CoSO4 (Cmcm); HSE06 hybrid DFT; maximum absolute local magnetic moment on Co (atomic-sphere integration) 2.63 μ_B [experiment: ordered moment 3.3 μB (CrVO4 type, for Co)]
Ag2BiF6 (Pmn21); HSE06 hybrid DFT; maximum absolute local magnetic moment on Ag (atomic-sphere integration) 0.34 μ_B
CaNi2TeO6 (R3); HSE06 hybrid DFT; maximum absolute local magnetic moment on Ni (atomic-sphere integration) 1.71 μ_B
AgMnVCl6 (P-31c); HSE06 hybrid DFT; maximum absolute local magnetic moment on Mn (atomic-sphere integration) 4.50 μ_B; maximum absolute local magnetic moment on V (atomic-sphere integration) 1.77 μ_B
Rb3LiCo2F9 (P-1); HSE06 hybrid DFT; maximum absolute local magnetic moment on Co (atomic-sphere integration) 2.94 μ_B; maximum absolute local magnetic moment on F (atomic-sphere integration) 0.10 μ_B
Sr2CaRh3O8 (R3m); HSE06 hybrid DFT; maximum absolute local magnetic moment on Rh (atomic-sphere integration) 0.18 μ_B
La2CuTiS5 (Cmc21); HSE06 hybrid DFT; maximum absolute local magnetic moment on Ti (atomic-sphere integration) 0.74 μ_B
KCe2NbO6 (C2/m); HSE06 hybrid DFT; maximum absolute local magnetic moment on Ce (atomic-sphere integration) 0.94 μ_B